{"formula": "a parallel bilayer of SnS2 on HfS2 sliding from AbC AbC to AbC BcA stacking", "case": "sites lettered from the bottom, anions in capitals, strained to a common lattice", "xc": "rev-vdW-DF2", "remark": "not checked against measurements", "τ_max for interlayer sliding out of AbC AbC stacking [MPa]": 409}
{"formula": "Mo atom added to borophosphosilicate glass (3 B : 2 P : 14 Si)", "case": "total charge +1, EF halfway between the band edges, sample mean over cells with the metal at each cell's lowest-energy site", "xc": "r2SCAN+rVV10 on r2SCAN geometries", "remark": "not checked against measurements; the glass is a bond-switching model", "heat of solution relative to bulk Mo [eV]": 3.25, "dissolution energy with respect to a free Mo atom [eV]": -2.74}
{"formula": "monoclinic hafnium(IV) oxide", "sg": "P2₁/c", "case": "Si–Nb complex (Si_Hf–Nb_Hf), net magnetization 0 μB (q = +1), 1 μB (q = 0)", "xc": "HISS + one-dimensional multiphonon theory with HSE06 coupling", "remark": "other routes probably dominate; such values missed their lab check badly, and real capture can be far faster", "direct non-radiative multiphonon capture cross-section for electrons at 300 K, defect initially in charge state +1 [cm²]": 2.2e-16}
{"formula": "CH3CH2CH2CH adsorbed on Ir(100)", "xc": "r2SCAN+rVV10//rev-vdW-DF2", "remark": "the same calculation in rev-vdW-DF2 missed its lab check", "ΔEf [CH₄(g)/H₂(g) reference] [eV]": 2.02}
{"formula": "niobium disilicide (NbSi₂)", "sg": "P6₂22", "case": "Y diffusion by exchange with a vacancy, substitutional on the Nb site, paired with V_Nb", "xc": "RPBE on r2SCAN geometries", "remark": "the same calculation in r2SCAN missed its lab check; an upper bound", "extrinsic diffusion activation energy (fixed vacancy concentration) [eV]": 4.28}
{"formula": "MFM capacitor at V = 0 (film: Pca21 Hf₀.₅Zr₀.₅O₂ (001), both electrodes: RuO₂ (100) with O termination)", "case": "8 cation planes thick, ordered alloy, rutile RuO2 strained to fit the film, abrupt single-domain model, polarization counted from cubic fluorite, with 1 O removed for each outermost cation at its top interface, polarized away from the top interface", "xc": "spin-polarized r2SCAN+rVV10 on geometries relaxed without spin", "remark": "the same calculation in HSE06 missed its lab check; an electrode reconstructed; sensitive to spin", "Φn (P pointing away from the interface) [eV]": 2.13, "conduction-band offset from the electrode Fermi level (P toward the interface) [eV]": 1.68, "EF − EV at the interface that the polarisation points away from [eV]": 2.47, "hole SBH at the interface on the head side of the polarization vector [eV]": 2.92}
{"formula": "amorphous In-Zn oxide (In:Zn = 1:2)", "case": "Zn atom (bonded to 4 O at 1.96 to 1.99 Å), defect-free, quenched sample 6", "xc": "HSE06 on r2SCAN geometries", "remark": "such values missed their lab check; a learned potential made the glass", "⁶⁷Zn C_Q [MHz]": -10.5}
{"formula": "amorphous Ga-Zn oxide (Ga:Zn = 1:1)", "case": "Ga atom (bonded to 4 O; 3.50 Å from the defect) at an O vacancy with one H 2.2 Å away (charge -1; as H on metal; the missing O was bonded to 1 Ga and 3 Zn; the metals nearest to the vacant site are Ga at 1.5 Å, Zn at 1.7 Å, Zn at 1.8 Å, Zn at 2.0 Å and Ga at 3.3 Å)", "xc": "r2SCAN", "remark": "such values missed their lab check; a learned potential made the glass; metals trap two of the electrons", "⁷¹Ga NMR quadrupolar coupling parameter C_Q [MHz]": 13.3, "EFG tensor asymmetry": 0.50}
{"formula": "a Si vacancy near the interface of SiO2 on Si0.5Ge0.5(001) strained to Si", "case": "0.9 Å into the Si0.5Ge0.5 from interface 1, at a site bonded to 1 Ge + 2 O + 1 Si", "xc": "TASK", "remark": "one site in one model; one charge is only metastable; the defect moves or rebonds away from this site; the same calculation in HSE06 missed its lab check", "ε(-1/-2) − E_VBM, Si₀.₅Ge₀.₅ [eV]": 1.96}
{"formula": "ordered Hf₀.₅Zr₀.₅O₂", "sg": "Pc", "case": "Ga–Al complex (Ga_Hf–Al_Hf), polar orthorhombic phase, Hf and Zr in alternate (001) planes, charge -1, spin 1/2, about C1 symmetry, nucleus: O with 1 Al at 1.85 Å and 1 Zr at 2.22 Å, with the most spin", "xc": "HSE06", "remark": "this charge is never the stable one", "smallest-magnitude principal value of the ¹⁷O hyperfine tensor [MHz]": 64.2, "¹⁷O principal hyperfine coupling constant (middle by magnitude) [MHz]": 64.8, "principal component of A(¹⁷O) with the largest absolute value [MHz]": -274, "core-polarization contribution to the ¹⁷O isotropic hyperfine coupling constant [MHz]": 96.8}
{"formula": "ordered ZnSe₀.₂₅S₀.₇₅", "sg": "P-43m", "case": "substitutional Fe impurity at the Zn site (Fe_Zn), chemically ordered alloy", "xc": "r2SCAN", "unpaired electron number in the q = +1 state": 5, "unpaired electron number in the q = 0 state": 4, "unpaired electron number in the q = -1 state": 3, "local magnetic moment on the Fe atom in charge state +1, within its PAW sphere [μB]": 3.75, "local magnetic moment on the Fe atom in charge state 0, within its PAW sphere [μB]": 3.43, "local magnetic moment on the Fe atom in charge state -1, within its PAW sphere [μB]": 2.70}
{"formula": "diamond cubic Si", "sg": "Fd-3m", "case": "S on Si's site next to interstitial N, in its lowest form at each charge", "xc": "r2SCAN", "ε(+1/0) − Ev [eV]": 0.76, "pressure dependence of the (+1/0) level above EV, d(ET − EV)/dP [meV/GPa]": -7, "pressure dependence of the (+1/0) level depth below EC, d(EC − ET)/dP [meV/GPa]": -11}
{"formula": "argutite (germanium(IV) oxide)", "case": "substitutional Cd impurity at the Ge site (Cd_Ge), net magnetization 1 μB (q = -1), 0 μB (q = -2)", "xc": "HISS", "mass-weighted lattice relaxation ΔQ between the -1 and -2 charge states [amu^½ Å]": 1.01, "peak atomic displacement for the -1/-2 charge-state pair [Å]": 0.07}
{"formula": "clean InP(110)", "case": "N atom (bonded to 2 C and Hf; one of 2 alike) of intact adsorbed Hf(NMe2)4, adsorption density 0.68 nm⁻²", "xc": "r2SCAN on r2SCAN+rVV10 geometries", "Bader effective charge of nitrogen in the ground state [e]": -1.27, "Bader charge on core-ionised N, counting the hole's positive charge [e]": -1.19, "Bader electrons gained by the adsorbate upon core-hole creation (overestimates the charge transfer)": 0.24, "highest minus lowest initial-state N 1s core-level shift (CLS) among like atoms [eV]": 0.06}
{"formula": "gaseous CoF2(NH2)", "case": "name: amidodifluorocobalt", "xc": "G0W0@ωB97X-D3(BJ)//ωB97X-D3(BJ)", "remark": "not checked against measurements", "negative of the energy of occupied level 7 relative to vacuum, counted from the highest, degenerate levels grouped [eV]": 13.7, "negative of the energy of occupied level 8 relative to vacuum, counted from the highest, degenerate levels grouped [eV]": 13.8, "negative of the energy of occupied level 9 relative to vacuum, counted from the highest, degenerate levels grouped [eV]": 14.1, "negative of the energy of occupied level 10 relative to vacuum, counted from the highest, degenerate levels grouped [eV]": 14.2, "negative of the energy of occupied level 11 relative to vacuum, counted from the highest, degenerate levels grouped [eV]": 14.6, "negative of the energy of occupied level 12 relative to vacuum, counted from the highest, degenerate levels grouped [eV]": 14.9}
{"formula": "amorphous indium gallium zinc oxide with an atomic ratio of In:Ga:Zn = 2:1:2", "case": "Ga atom (bonded to 4 O; 2.98 Å from the defect) at two interstitial H from a split H2 (charge 0; as one H on metal and a hydroxyl; the metals nearest to either H are In at 1.9 Å, Zn at 2.4 Å, Zn at 2.4 Å, Zn at 2.5 Å and Zn at 2.5 Å)", "xc": "LAK on r2SCAN geometries", "remark": "such values missed their lab check; a learned potential made the glass", "⁷¹Ga NMR quadrupolar coupling parameter C_Q [MHz]": 21.0}